Calculations on an O atom (bonded to 3 In; 3.23 Å from the defect) at an O vacancy (charge 0; the missing O was bonded to 4 In; nearest metals In at 1.6 Å, In at 1.8 Å, In at 2.4 Å, In at 2.5 Å and In at 3.7 Å) in amorphous In2O3 with HSE06 on r2SCAN geometries (remark: such values missed their lab check; a learned potential made the glass) yield a ¹⁷O quadrupole coupling constant (C_Q) of 5.79 MHz. With HSE06 on r2SCAN geometries, we obtain for an O atom (bonded to 1 In, 1 Ga and 1 Zn; 3.00 Å from the defect) at an O vacancy holding one H (charge +1; as H on metal; the missing O was bonded to 2 Ga and 1 Zn; nearest metals Ga at 2.0 Å, Ga at 2.0 Å, Zn at 2.9 Å, Ga at 3.2 Å and Ga at 3.3 Å) in amorphous indium gallium zinc oxide with an atomic ratio of In:Ga:Zn = 1:3:2 (remark: such values missed their lab check; a learned potential made the glass) a ¹⁷O quadrupole coupling constant (C_Q) of 5.22 MHz. With r2SCAN with semicore states, we obtain for an O atom (bonded to 3 In and 1 Zn at 2.08 to 2.19 Å) in amorphous In-Zn oxide (In:Zn = 2:1) (defect-free, quenched sample 1) (remark: such values missed their lab check; a learned potential made the glass) a ¹⁷O quadrupole coupling constant (C_Q) of 1.50 MHz. With LAK on r2SCAN geometries, we obtain for an O atom (bonded to 1 In, 1 Ga and 1 Zn; 2.83 Å from the defect) at an O vacancy (charge +2; the missing O was bonded to 2 In, 1 Ga and 1 Zn; nearest metals Zn at 2.2 Å, In at 2.5 Å, In at 2.6 Å, Ga at 3.0 Å and Ga at 3.3 Å) in low-density a-InGaZnO4 model with ρ = 5.53 g·cm⁻³ (remark: such values missed their lab check; a learned potential made the glass; includes a lasting rearrangement of the glass) a ¹⁷O quadrupole coupling constant (C_Q) of 5.11 MHz.